At the hybrid DFT (HSE06) level, TiCu3S4 in P-43m shows a lowest optical-branch frequency at the BZ center (negative for an imaginary mode) of 70.54 cm⁻¹. At the DFT (r2SCAN) level, cubic ZnNbCu4 in No. 216 shows a crystallographic density Dx of 8.777 g/cm^3, a mean distance to the closest neighbouring atom of 2.536 Å, an a of 6.783 Å and a Zn-site bond length averaged over the 16 nearest neighbours of 2.843 Å.